Simulation summary

According to HSE06 on r2SCAN geometries, an O atom (bonded to 2 Ga and 1 Zn; 2.86 Å from the defect) at interstitial H (charge -1; as H on metal; nearest metals Zn at 1.7 Å, Zn at 1.8 Å, Ga at 3.1 Å, Zn at 3.1 Å and Ga at 3.2 Å) in In-Ga-Zn oxide (amorphous, 3:2:1 metal atomic ratio) (remark: such values missed their lab check; a learned potential made the glass; usually not the lowest form at this charge) has a quadrupole coupling C_Q of ¹⁷O of 5.36 MHz.
According to HSE06 on r2SCAN geometries, an O atom (of a hydroxyl; neighbours Zn at 2.04 Å (which has 5 O), Ga at 2.10 Å (5 O), Zn at 2.15 Å (5 O); H at 0.973 Å; 0.97 Å from the defect) at interstitial H (charge -1; as a hydroxyl; nearest metals Zn at 2.5 Å, Ga at 2.5 Å, Zn at 2.6 Å, Ga at 2.7 Å and Zn at 2.8 Å) in In-Ga-Zn oxide (amorphous, 1:1:2 metal atomic ratio) (remark: such values missed their lab check; a learned potential made the glass; metals trap two of the electrons, and in HSE06 such forms are almost never as stable as charge +1; includes a lasting rearrangement of the glass) has a quadrupole coupling C_Q of ¹⁷O of -5.89 MHz and a field-gradient asymmetry η of 0.48.
At the HSE06 on r2SCAN geometries level, an O atom (bonded to 3 Ga at 1.86 to 1.91 Å) in amorphous InGaO_x (In/Ga = 1/1) (no defects, quench #5) (remark: such values missed their lab check; a learned potential made the glass) shows a quadrupole coupling C_Q of ¹⁷O of 6.30 MHz.
According to HSE06 on r2SCAN geometries, an O atom (bonded to 1 Ga and 3 Zn; 2.67 Å from the defect) at an O vacancy holding one H (charge -1; as H on metal; the missing O was bonded to 4 Zn; nearest metals Zn at 1.8 Å, Zn at 1.8 Å, Zn at 2.0 Å, Zn at 2.2 Å and Ga at 3.1 Å) in amorphous GaZnO_x (Ga/Zn = 1/2) (remark: such values missed their lab check; a learned potential made the glass; it may ionize in a larger cell; metals trap two of the electrons, and in HSE06 such forms are almost never as stable as charge +1) has a quadrupole coupling C_Q of ¹⁷O of -4.39 MHz.
According to HSE06 on r2SCAN geometries, an O atom (bonded to 4 Zn; 3.77 Å from the defect) at interstitial H (charge -1; as H on metal; nearest metals Zn at 1.6 Å, In at 1.9 Å, Ga at 3.4 Å, Zn at 3.5 Å and Zn at 3.5 Å) in In-Ga-Zn oxide (amorphous, 2:1:2 metal atomic ratio) (remark: such values missed their lab check; a learned potential made the glass; usually not the lowest form at this charge) has a quadrupole coupling C_Q of ¹⁷O of 1.14 MHz.
According to HSE06 on r2SCAN geometries, an O atom (bonded to 1 Ga and 2 Zn at 1.81 to 1.93 Å) in amorphous In-Ga-Zn oxide (In:Ga:Zn = 1:1:4) (defect-free, quenched sample 6) (remark: such values missed their lab check; a learned potential made the glass) has a quadrupole coupling C_Q of ¹⁷O of 5.50 MHz.
According to LAK on r2SCAN geometries, an O atom (bonded to 2 In and 2 Zn; 3.79 Å from the defect) at interstitial H (charge -1; as H on metal; nearest metals Zn at 1.7 Å, Zn at 1.8 Å, Zn at 2.8 Å, Zn at 3.1 Å and In at 3.5 Å) in amorphous InZnO_x (In/Zn = 1/1) (remark: such values missed their lab check; a learned potential made the glass; usually not the lowest form at this charge) has a quadrupole coupling C_Q of ¹⁷O of 2.53 MHz.
At the LAK on r2SCAN geometries level, an O atom (bonded to 4 In; 3.99 Å from the defect) at an O vacancy with one H 2.2 Å away (charge -1; as H on metal; the missing O was bonded to 1 In, 1 Ga and 2 Zn; the metals nearest to the vacant site are Zn at 1.4 Å, Ga at 1.5 Å, Zn at 2.0 Å, In at 2.4 Å and Zn at 3.4 Å) in In-Ga-Zn oxide (amorphous, 4:2:3 metal atomic ratio) (remark: such values missed their lab check; a learned potential made the glass; it may ionize in a larger cell; metals trap two of the electrons, and in HSE06 such forms are almost never as stable as charge +1) shows a quadrupole coupling C_Q of ¹⁷O of 2.02 MHz.
According to r2SCAN, an O atom (bonded to 3 In; 2.96 Å from the defect) at an O vacancy holding one H (charge +1; as H on metal; the missing O was bonded to 3 In and 1 Ga; nearest metals Ga at 1.9 Å, In at 2.3 Å, In at 2.5 Å, In at 2.8 Å and In at 3.5 Å) in In-Ga-Zn oxide (amorphous, 10:1:1 metal atomic ratio) (remark: such values missed their lab check; a learned potential made the glass) has a quadrupole coupling C_Q of ¹⁷O of 4.01 MHz and a field-gradient asymmetry η of 0.67.
At the HSE06 on r2SCAN geometries level, an O atom (bonded to 2 Ga and 2 Zn at 1.92 to 2.09 Å) in amorphous Ga-Zn oxide (Ga:Zn = 2:1) (defect-free, quenched sample 5) (remark: such values missed their lab check; a learned potential made the glass) shows a quadrupole coupling C_Q of ¹⁷O of -2.61 MHz.
According to HSE06 on r2SCAN geometries, an O atom (bonded to 3 In and 1 Ga; to 2 In and 1 Ga without the defect; 3.33 Å from the defect) at an O vacancy holding one H (charge -1; as H on metal; the missing O was bonded to 3 In and 1 Ga; nearest metals In at 1.9 Å, Ga at 2.1 Å, In at 2.1 Å, In at 2.6 Å and In at 3.3 Å) in amorphous InGaO_x (In/Ga = 2/1) (remark: such values missed their lab check; a learned potential made the glass; the structure isn't a minimum in HSE06; it may ionize in a larger cell; metals trap two of the electrons, and in HSE06 such forms are almost never as stable as charge +1) has a quadrupole coupling C_Q of ¹⁷O of 3.84 MHz.
At the LAK on r2SCAN geometries level, an O atom (bonded to 3 Ga; 2.98 Å from the defect) at an O vacancy (charge +2; the missing O was bonded to 4 Ga; nearest metals Ga at 2.2 Å, Ga at 2.3 Å, Ga at 3.1 Å, Ga at 3.1 Å and Ga at 3.1 Å) in amorphous InGaO_x (In/Ga = 1/5) (remark: such values missed their lab check; a learned potential made the glass; includes a lasting rearrangement of the glass) shows a quadrupole coupling C_Q of ¹⁷O of 5.75 MHz.
According to LAK on r2SCAN geometries, an O atom (bonded to 1 In and 2 Zn; to 1 In and 3 Zn without the defect; 3.17 Å from the defect) at interstitial H (charge -1; as H on metal; nearest metals Zn at 1.7 Å, Zn at 1.7 Å, Zn at 1.9 Å, Zn at 3.1 Å and Zn at 3.2 Å) in amorphous InZnO_x (In/Zn = 1/5) (remark: such values missed their lab check; a learned potential made the glass; usually not the lowest form at this charge) has a quadrupole coupling C_Q of ¹⁷O of 1.34 MHz.
At the LAK on r2SCAN geometries level, an O atom (of a hydroxyl; neighbours In at 2.20 Å (which has 6 O), In at 2.20 Å (5 O), In at 2.48 Å (4 O); H at 0.967 Å; 0.97 Å from the defect) at interstitial H (charge -1; as a hydroxyl; nearest metals In at 2.5 Å, In at 2.5 Å, Zn at 2.9 Å, In at 2.9 Å and Zn at 3.0 Å) in In-Ga-Zn oxide (amorphous, 2:1:3 metal atomic ratio) (remark: such values missed their lab check; a learned potential made the glass; metals trap two of the electrons, and in HSE06 such forms are almost never as stable as charge +1; includes a lasting rearrangement of the glass) shows a quadrupole coupling C_Q of ¹⁷O of -7.48 MHz and a field-gradient asymmetry η of 0.47.
At the LAK on r2SCAN geometries level, an O atom (bonded to 4 Zn; 3.03 Å from the defect) at two interstitial H from a split H2 (charge 0; as one H on metal and a hydroxyl; the metals nearest to either H are Zn at 1.6 Å, Zn at 2.4 Å, Zn at 2.4 Å, Zn at 2.5 Å and In at 2.6 Å) in amorphous InZnO_x (In/Zn = 1/2) (remark: such values missed their lab check; a learned potential made the glass) shows a quadrupole coupling C_Q of ¹⁷O of 2.10 MHz.
At the HSE06 on r2SCAN geometries level, an O atom (bonded to 4 In at 2.12 to 2.24 Å) in amorphous InGaO_x (In/Ga = 3/1) (no defects, quench #6) (remark: such values missed their lab check; a learned potential made the glass; the sign means little, as η is near 1) shows a quadrupole coupling C_Q of ¹⁷O of -1.51 MHz.
At the HSE06 on r2SCAN geometries level, an O atom (bonded to 2 In and 2 Ga; 3.32 Å from the defect) at interstitial H (charge -1; as a hydroxyl; nearest metals Ga at 2.5 Å, Ga at 2.6 Å, In at 2.9 Å, In at 3.1 Å and Ga at 3.3 Å) in amorphous InGaO_x (In/Ga = 1/2) (remark: such values missed their lab check; a learned potential made the glass; it may ionize in a larger cell; metals trap two of the electrons, and in HSE06 such forms are almost never as stable as charge +1) shows a quadrupole coupling C_Q of ¹⁷O of -2.28 MHz.
According to LAK on r2SCAN geometries, an O atom (neighbours Zn at 1.91 Å (which has 4 O), In at 2.04 Å (4 O), In at 2.11 Å (5 O); 2.33 Å from the defect) at an O vacancy (charge 0; the missing O was bonded to 2 In and 2 Zn; nearest metals Zn at 1.5 Å, In at 1.9 Å, In at 2.3 Å, Zn at 2.3 Å and Zn at 3.5 Å) in In-Ga-Zn oxide (amorphous, 3:1:1 metal atomic ratio) (remark: such values missed their lab check; a learned potential made the glass; it may ionize in a larger cell) has a quadrupole coupling C_Q of ¹⁷O of 4.99 MHz and a field-gradient asymmetry η of 0.57.
At the HSE06 on r2SCAN geometries level, an O atom (bonded to 4 In at 2.07 to 2.21 Å) in amorphous In₂O₃ (no defects, quench #6) (remark: such values missed their lab check; a learned potential made the glass) shows a quadrupole coupling C_Q of ¹⁷O of 1.16 MHz.
According to HSE06 on r2SCAN geometries, an O atom (bonded to 3 In at 2.01 to 2.16 Å) in amorphous InZnO_x (In/Zn = 5/1) (no defects, quench #5) (remark: such values missed their lab check; a learned potential made the glass) has a quadrupole coupling C_Q of ¹⁷O of -3.17 MHz.
At the LAK on r2SCAN geometries level, an O atom (bonded to 4 In; 3.50 Å from the defect) at interstitial H (charge -1; as H on metal; nearest metals Zn at 1.7 Å, In at 1.9 Å, Zn at 2.8 Å, Zn at 3.0 Å and Zn at 3.4 Å) in amorphous InZnO_x (In/Zn = 2/1) (remark: such values missed their lab check; a learned potential made the glass; usually not the lowest form at this charge; includes a lasting rearrangement of the glass) shows a quadrupole coupling C_Q of ¹⁷O of -2.45 MHz.
According to r2SCAN, an O atom (bonded to 2 Ga and 1 Zn; 2.86 Å from the defect) at an O vacancy (charge 0; the missing O was bonded to 2 Ga and 1 Zn; nearest metals Ga at 1.5 Å, Ga at 1.6 Å, Zn at 1.9 Å, Ga at 3.5 Å and Zn at 3.5 Å) in amorphous In-Ga-Zn oxide (In:Ga:Zn = 1:3:2) (remark: such values missed their lab check; a learned potential made the glass) has a quadrupole coupling C_Q of ¹⁷O of 3.80 MHz and a field-gradient asymmetry η of 0.73.
At the r2SCAN level, an O atom (bonded to 1 In and 2 Ga at 1.84 to 2.23 Å) in In-Ga-Zn oxide (amorphous, 1:4:1 metal atomic ratio) (no defects, quench #4) (remark: such values missed their lab check; a learned potential made the glass) shows a quadrupole coupling C_Q of ¹⁷O of 5.12 MHz and a field-gradient asymmetry η of 0.04.
At the r2SCAN level, an O atom (bonded to 1 In and 2 Ga; 2.61 Å from the defect) at an O vacancy (charge +2; the missing O was bonded to 1 In, 1 Ga and 2 Zn; nearest metals Ga at 2.5 Å, In at 2.6 Å, Zn at 2.6 Å, Zn at 3.4 Å and Ga at 3.5 Å) in amorphous In-Ga-Zn oxide (In:Ga:Zn = 1:2:1) (remark: such values missed their lab check; a learned potential made the glass) shows a quadrupole coupling C_Q of ¹⁷O of 4.88 MHz and a field-gradient asymmetry η of 0.15.
At the LAK on r2SCAN geometries level, an O atom (bonded to 2 Ga and 1 Zn; to 2 Ga and 2 Zn without the defect; 2.08 Å from the defect) at an O vacancy (charge 0; the missing O was bonded to 3 Ga; nearest metals Ga at 1.5 Å, Ga at 1.6 Å, Ga at 2.2 Å, Ga at 3.1 Å and Zn at 3.5 Å) in amorphous GaZnO_x (Ga/Zn = 5/1) (remark: such values missed their lab check; a learned potential made the glass) shows a quadrupole coupling C_Q of ¹⁷O of 4.37 MHz.
According to HSE06 on r2SCAN geometries, an O atom (bonded to 2 In and 2 Zn; 3.14 Å from the defect) at an O vacancy (charge 0; the missing O was bonded to 4 Zn; nearest metals Zn at 1.6 Å, Zn at 1.8 Å, Zn at 1.9 Å, Zn at 2.1 Å and Zn at 3.5 Å) in amorphous InZnO_x (In/Zn = 1/3) (remark: such values missed their lab check; a learned potential made the glass) has a quadrupole coupling C_Q of ¹⁷O of 2.91 MHz.
At the r2SCAN level, an O atom (bonded to 3 Ga at 1.86 to 1.96 Å) in amorphous Ga₂O₃ (no defects, quench #7) (remark: such values missed their lab check; a learned potential made the glass) shows a quadrupole coupling C_Q of ¹⁷O of 5.07 MHz and a field-gradient asymmetry η of 0.35.
According to r2SCAN, an O atom (bonded to 1 Ga and 2 Zn; 3.33 Å from the defect) at an O vacancy holding one H (charge -1; as H on metal; the missing O was bonded to 2 Ga and 1 Zn; nearest metals Ga at 1.4 Å, Ga at 2.0 Å, Zn at 2.0 Å, Ga at 3.3 Å and Ga at 3.5 Å) in amorphous GaZnO_x (Ga/Zn = 1/1) (remark: such values missed their lab check; a learned potential made the glass; metals trap two of the electrons; includes a lasting rearrangement of the glass) has a quadrupole coupling C_Q of ¹⁷O of 5.19 MHz and a field-gradient asymmetry η of 0.14.